Compound  Symmetry  Case  Theory  Remark  Result
monoclinic hafnium dioxide  -  Ti–Y complex (TiHf–YHf), charge 0, spin 1/2, about C1 symmetry, nucleus: Hf with 7 O at 2.00 to 2.30 Å, 2.17 Å from the atom with the most spin  PBEsol on HSE06 geometries  a lower, rearranged state exists; the isotropic part lacks core polarization  isotropic ¹⁷⁷Hf hyperfine coupling a -13.7 MHz; axial ¹⁷⁷Hf hyperfine coupling b (A∥ = a + 2b) 0.82 MHz
F at the Σ9 (114)[1-10] symmetric tilt grain boundary in fcc Ir  -  GB solute coverage = 0.8 atoms nm⁻²  RPBE  the same calculation in r2SCAN missed its lab check; a lower structure may exist  segregation energy from its most stable site in bulk Ir (negative if bound) (most stable site) -1.54 eV
SiO2(101) (α-cristobalite, 4.9 single silanols/nm²)  -  reaction O-SiHCl2* + H2O2 → O-SiCl2(OH)* + H2O (oxidant's insertion; following O-H* + SiHCl3 → O-SiHCl2* + HCl; the grafted Si is bonded to one O of the surface), A_cell = 1.63 nm²  r²SCAN+rVV10  -  zero-point correction to the activation barrier (from the adsorbed state) -0.10 eV; zero-point correction to the transition-state energy (relative to the separated reactants) -0.03 eV; zero-point correction to the adsorption energy before reaction 0.07 eV; zero-point correction to the reaction energy (from the separated reactants to the separated products) 0.03 eV
amorphous Ga-Zn-O with Ga:Zn = 2:1  -  O atom (neighbours Ga at 1.83 Å (which has 4 O), Ga at 1.87 Å (5 O), Zn at 1.98 Å (4 O)), non-defective cell, melt-quench realization 3, spectrum broadened by 1 eV, photon energies calibrated using the experimental ZnO peak  LAK with a full core hole on r²SCAN geometries  not checked against measurements; a learned potential made the glass  peak cross-section of the O K-edge absorption (1st of 3 peaks) 1.12 Mb; peak cross-section of the O K-edge absorption (2nd of 3 peaks) 0.89 Mb; peak cross-section of the O K-edge absorption (3rd of 3 peaks) 0.36 Mb
aqueous-phase [La(H2PO4)2(H2O)7]+  -  tricapped trigonal prismatic, singlet, ligand bound by 2 phosphoryl O, protonated at phosphoryl O ×4; ligand, in any protonation state: phosphate  B3LYP-D4/C-PCM with no outer waters  -  shortest bond length from La to the ligand's phosphoryl O 2.541 Å; longest bond length from La to the ligand's phosphoryl O 2.567 Å; shortest bond length from La to water 2.652 Å; longest bond length from La to water 2.748 Å
gas-phase ion-pair process e⁻ + Y(OAc)3 → Y(OAc)2⁺ + OAc⁻ + e⁻  -  -  ωB97M-V//ωB97X-D3(BJ)  not checked against measurements  thermochemical threshold energy at 0 K 8.14 eV
amorphous InGaZnO4 with 6.9 OH per nm²  -  band of the bend of OH bonded to Ga and In (the highest in wavenumber of 4 such; one mode per cell) at the reacting site before the step O-H* + WF6 → O-WF5* + HF, 1.2 nm² cell  r²SCAN+rVV10  not checked against measurements; one small patch, and a learned potential made the glass  infrared intensity (per cell, field normal to the surface) 8.3 km/mol
ideal, defect-free fcc Cu  -  strained in tension perpendicular to (410) at 0 K, lateral lattice vectors frozen, shear not allowed, minimal cell and hence no slip, tensile stress > 0  GGA-PBEsol  -  normal stress (at 18% strain) 22.3 GPa; normal stress (at 21% strain) 23.7 GPa; normal stress (at 24% strain) 24.7 GPa; normal stress (at 27% strain) 25.4 GPa; normal stress (at 30% strain) 25.9 GPa; normal stress (at 33% strain) 26.0 GPa
solid Bi(C8H18PS2)3 (C8H18PS2 has SMILES CC(C)CP(=S)([S-])CC(C)C)  -  molecular solid crystallizing in P21/c, primitive cell containing 4 formula units  PBE0-D4//rev-vdW-DF2  the same calculation in rev-vdW-DF2 missed its lab check on differences between like compounds  static sublimation energy (no vibrations) 174.1 kJ/mol; sublimation enthalpy at 298 K (estimated as the static energy minus 2RT) 169.2 kJ/mol; D4 dispersion part of the static sublimation energy 197.6 kJ/mol
bare Si(100), with buckled dimers (p(2×2))  -  band of the symmetric Si-C stretch of CH3 bonded to Si (one mode per cell) at the reacting site after the step SiMe3Cl → SiMe3* + Cl*, 1.2 nm² cell  rev-vdW-DF2  not checked against measurements; the product may have lower forms  infrared intensity (per cell, field normal to the surface) 3.7 km/mol
amorphous In-Ga-Zn oxide (In:Ga:Zn = 2:1:3)  -  O atom (bonded to 2 In and 2 Zn; 3.64 Å from the defect) at interstitial H (charge +1; as a hydroxyl; nearest metals Zn at 2.4 Å, Zn at 2.5 Å, In at 2.5 Å, Ga at 2.7 Å and In at 2.7 Å)  LAK on r²SCAN geometries  such values missed their lab check; a learned potential made the glass; includes a lasting rearrangement of the glass; the sign means little, as η is near 1  quadrupole coupling C_Q of ¹⁷O 2.16 MHz
LaCl3(10-10)  -  ligand transfer Cl* + Hhfac → hfac* + HCl, which hands hfac to a top La atom (originally bonded to 8 Cl), 1.96 nm² slab cell  ωB97M-V//r²SCAN+rVV10  not checked against measurements  adsorption energy before reaction (negative if bound) -1.08 eV; reaction energy (from the separated reactants to the separated products) -0.21 eV; reaction energy (from the separated reactants to the adsorbed products, before desorption) -0.46 eV; desorption energy of the gaseous product 0.25 eV
zinc-blende Ge0.5Si0.5  #216  W substitutional on Si (WSi), ordered cell, 1 × 10²⁰ defects per cm³, each with charge -1 and 1 unpaired spin, no phonon scattering by free carriers, BTE-RTA at 300 K  HSE06 (partly with r²SCAN force constants) + T-matrix and Boltzmann transport  the same calculation in r2SCAN missed its lab check on dopants that give free carriers; leaves out scattering by the defect's spin or reorientation; from a small supercell, whose images affect the defect strongly; the real, disordered material conducts heat much less well; the force constants are rough  phonon frequency (below which 50% of the heat is carried) 1.4 THz; phonon mean free path (below which 50% of the heat is carried) 370 nm
amorphous In-Ga-Zn-O (In:Ga:Zn = 1:2:1)  -  O atom (bonded to 1 In and 2 Ga; 3.67 Å from the defect) at interstitial H (charge +1; as a hydroxyl; nearest metals In at 2.6 Å, Zn at 2.7 Å, In at 2.8 Å, Zn at 2.9 Å and In at 3.0 Å)  LAK on r²SCAN geometries  such values missed their lab check; a learned potential made the glass  quadrupole coupling C_Q of ¹⁷O 4.28 MHz
Cu occupying the Si site at the Σ9 (221)[1-10] symmetric tilt grain boundary of fluorite-type CoSi2  -  lowest-energy site, one solute atom per 1.27 nm²  r²SCAN  -  shortest Cu-Si distance from the solute 2.24 Å; shortest Cu-Co distance from the solute 2.29 Å; Bader charge of the Cu solute -0.19 e; Voronoi volume of the Cu solute 14.2 Å³
pristine tungsten (100) surface  -  one impact of a neutral 25 eV He atom, normal incidence, impact line 1.63 Å from a top W atom and 1.06 Å from another W atom 1.5 Å below the top, slab at 0 K  r²SCAN molecular dynamics  one trajectory, not a mean  closest approach of the projectile to any W atom 1.04 Å; greatest recoil energy of any of the slab's W atoms 1.76 eV
reaction Al(iPr-amd)(CH3)* → Al(iPr-amd)* + CH3* on Al/Cu-terminated η2-CuAl(001) (axes b < c < a)  -  iPr-amd: N,N'-diisopropylacetamidinate  RPBE//rev-vdW-DF2  this method puts whole depositions too far uphill  reaction energy (each species adsorbed separately) 0.12 eV
pristine TiN(100)  -  ordered monolayer of the alcohol C8H18O (R-OH → RO* + ½ H2, R = octyl), 4.48 × 10¹⁴ molecules/cm², 2 per cell  optB88-vdW on rev-vdW-DF2 geometries  not checked against measurements  reaction energy per molecule (from the uncoated surface and the gas, negative if favourable) -2.28 eV
CdS (cadmium(II) sulfide)  #216  tensile axis ∥ [110], all other σ_ij = 0  r²SCAN  -  volume change (at 1% tensile strain) 0.2 %; volume change (at 2.5% tensile strain) 0.6 %; volume change (at 5% tensile strain) 1.0 %; volume change (at 7.5% tensile strain) 1.1 %; volume change (at 10% tensile strain) 1.0 %; volume change (at 12.5% tensile strain) 0.5 %
interstitial H near the interface of SiO2 on Si0.75Ge0.25(001) strained to Si  -  1.0 Å into the amorphous SiO2 from interface 2, bonded to 1 O at charge +1, bonded to 1 Si at charge -1, Fermi level at the VBM of Si0.75Ge0.25, against H2 molecules  HSE06  one site in one model; its rebonding leaves an atom further out short of a bond; not checked against measurements  formation energy (charge 0) 1.37 eV
pristine (111) facet of Al  -  ordered monolayer of the thiol C18H38S (R-SH → RS* + ½ H2, R = octadecyl), 4.15 × 10¹⁴ molecules/cm², 2 per cell  optB88-vdW on rev-vdW-DF2 geometries  this kind of calculation missed its lab check; such changes were mostly too negative; noisy by about 0.05 eV; a thicker slab binds a little more weakly  change in work function on coating -0.90 eV
amorphous Ga-Zn-O with Ga:Zn = 1:1  -  O atom (bonded to 2 Ga and 1 Zn; 2.92 Å from the defect) at an O vacancy (charge +2; the missing O was bonded to 2 Ga and 1 Zn; nearest metals Ga at 2.0 Å, Ga at 2.4 Å, Zn at 2.7 Å, Ga at 3.5 Å and Ga at 3.7 Å)  r²SCAN  not checked against measurements; a learned potential made the glass; without the cell's charged background, about 0.2 eV higher per unit of positive charge; with the core hole its sign may differ  initial-state O 1s binding-energy shift (relative to its element's mean in the defect-free film) 0.32 eV; initial-state O 1s binding-energy shift (relative to the same atom without the defect) 0.39 eV
AlN(0001) with a 3:4 ratio of adsorbed F to top-layer Al  -  surface Al atom (bonded to F and 3 N; 1.7 Å below the adsorbate-free surface's top heavy atom; one of 5 alike) beside intact adsorbed SiH2Cl2, adsorption density 1.00 nm⁻²  HSE06 ΔSCF on r²SCAN+rVV10 geometries  its lab check passed, but had no case like this; the slab has an unscreened polarization field; the slab's own field lowers the top's lines by roughly 0.55 eV against the substrate's; at best metastable, as a reacted form is lower; a bond of the surface opens  core-level Al 2p3/2 binding-energy shift (relative to the substrate's own line) -0.37 eV
hydroxylated MgO(111), with 13.1 bridging OH per nm², after adsorbing 8.7 HCl per nm²  -  removal of one surface atom as MgCl2(g), 0.92 nm² cell  r²SCAN+rVV10  not checked against measurements; a rebuilt layer, which a real surface needn't reach; an upper bound  removal energy (at the easiest site found, with any ligands taken from the surface) 2.71 eV
interstitial H atom close to the interface of amorphous HfO2 with single-layer MoS2  -  4.3 Å deep in the a-HfO2 layer measured from interface 1, with bonds to 1 Hf and 1 O when charged +1, and to 2 Hf when charged -1  HSE06+D3(BJ)  one site in one model; one charge is only metastable; this method missed its lab check; includes rebonding  mass-weighted displacement ΔQ between the charge states (+1/0) 5.0 amu^½ Å
ordered Hf0.5Zr0.5O2  #7  F–Sr complex (FO–SrHf), polar orthorhombic phase, Hf and Zr in alternate (001) planes, charge 0, spin 1/2, on the O site with 2 Hf and 1 Zr at a mean 2.11 Å, about C1 symmetry, nucleus: Hf with 7 O at 2.01 to 2.25 Å, 2.19 Å from the atom with the most spin  PBEsol on HSE06 geometries  this charge is never the stable one; the defect's images may have set the spin's place  net spin on the atom (in its Voronoi cell) -0.011 electrons
lone Mn atom adsorbed on Mo(110) with both in-plane lattice constants expanded by 1.5%  -  -  RPBE  not checked against measurements  hopping diffusion barrier in the easiest direction 0.255 eV
ZrN  Fm-3m  Ni on Zr's site at the coherent twin boundary through the cations on (111)  r²SCAN  not checked against measurements; the reference site may not be converged; a lower structure may be missing  segregation energy (on the site nearest the fault plane, negative if bound) 0.590 eV; segregation energy (on the lowest site near the fault, negative if bound) 0.180 eV; change in the fault energy per 1% of sites (estimated for a dilute random solution) 16.2 mJ/m²
β-Si3N4(0001) surface with 6.0 OH groups and 6.0 NH groups per nm²  -  etch step (*N)2Si(OH)2 + H2O(g) → (*N)Si(OH)3 + *NH (H2O breaking the Si-N back bond; once the site has reacted with 1 H2O; the site also has a dative bond to *NH2), A_cell = 1.50 nm²  r²SCAN+rVV10  includes the relief of any strain from the step before; other bonds change too; the surface is metastable, as it has a lower form  zero-point correction to the reaction energy (from the separated reactants to the product) 0.06 eV
reaction CCCC* → 2 C2* on Sc/Si-terminated ScSi(010) (axes c < a < b)  -  -  RPBE//rev-vdW-DF2  not checked against measurements  reaction energy (each species adsorbed separately) -0.10 eV
complex of one oxygen vacancy and 2 hydrogen atoms near the a-HfO2/a-SiO2 interface  -  2.0 Å from interface 1 on the amorphous HfO2 side  r²SCAN  one site in one model; a metastable level in HSE06; the same calculation in HSE06 missed its lab check  transition level above valence band of amorphous HfO2 (+2/+1) 4.08 eV; transition level above valence band of amorphous HfO2 (+1/0) 1.69 eV
Si2N2O (disilicon dinitride oxide)  #36  P–P complex (PSi–PSi), charge +1, spin 1/2, about C1 symmetry, nucleus: P with 1 O at 1.50 Å and 3 N at 1.66 Å, part of the defect, 3.44 Å from the atom with the most spin  PBEsol on HSE06 geometries  this charge is never the stable one  net spin on the atom (in its Voronoi cell) 0.017 electrons